Calculated properties

| Crystal | Symmetry | Case | Functional | Remark | Result |
|---|---|---|---|---|---|
| LaPd2SbP | P4/nmm | (100) surface, 4.5 Å film | MS-B86bl | - | density of states within about 0.2 eV of the Fermi energy 0.525 states/eV per atom |
| cubic CdPo (cadmium polonide) | F-43m, cubic | (110) surface plane, 11.8 Å thick film | N12-SX | - | calculated minimum direct energy gap 1.153 eV |
| orthorhombic CoTa5 | Cmmm, orthorhombic | (010) surface plane, 6.6 Å thick film | r²SCAN | - | density of states within about 0.2 eV of the Fermi energy 1.022 states/eV per atom |
| tetragonal Cu2PdTi2 | P4/nmm, tetragonal | - | GAM | - | density of states within about 0.4 eV of the Fermi energy 0.656 states/eV per atom |
| CaTi2In2Ga2 | Imm2 | - | HSE06 | - | density of states within about 0.4 eV of the Fermi energy 0.580 states/eV per atom; arithmetic mean of the Voigt and Reuss shear moduli 46.08 GPa; Hill Young's modulus EH 116.0 GPa; maximum zone-centre phonon frequency ω_max of the modelled cell 246.8 1/cm; energy relative to the composition-weighted average of CaTi2Ga4 and CaTi2In4 in their I4/mmm forms 32.03 meV atom⁻¹; Poisson's ratio (Voigt–Reuss–Hill average) 0.259 |
| hexagonal Co3Ti | P63/mmc, hexagonal | (0001) surface plane, 18.5 Å thick film | r²SCAN | doubtful | E_surf 2.41 J m-2 |
| hexagonal Sc3Si2Zn4 | P-62m, hexagonal | - | HISS | - | density of states within about 0.2 eV of the Fermi energy 0.267 states/eV per atom |
| trigonal Ag2Au3In4 | P3m1, trigonal | - | HSE06 | - | calculated band gap 0.00 eV |